First-principles data

With MS2, we obtain for Cu2 Hf1 Si2 (I4/mmm, no. 139) a formation energy of -0.30 eV atom⁻¹.
Calculations on Mg4NbRh4Ga (R-3m) with r²SCAN yield a mass per unit volume of 7.21 g/cc, an energy above the convex hull of competing phases of 107 meV atom⁻¹, an energy of cohesion of 4.26 eV atom⁻¹ and a N(E$_F$) of 0.64 per eV per atom.
With r²SCAN+rVV10, we obtain for a neutral Te vacancy in Ge1 Mg1 Sr2 Te1 (P6$_3$/mmc, no. 194) (Te-rich) a formation energy E$_f$ of 4.38 eV.
Calculations on S1 Se1 W1 (Pnnm, no. 58) with r²SCAN+rVV10 yield a bulk modulus B of 56 GPa.